Calculated properties

When Sn(NMe2)4 adsorbed on bare MgO(100) (coverage 0.71 per nm², intact) is calculated with r2SCAN+rVV10, the shortest bond from adsorbate N to surface Mg is 2.25 angstrom, the shortest bond from adsorbate Sn to surface O is 2.25 angstrom, the largest change in tin-nitrogen bond length on adsorption is 0.121 angstrom, the largest change in carbon-nitrogen bond length on adsorption is 0.020 angstrom and the largest change in carbon-hydrogen bond length on adsorption is -0.014 angstrom.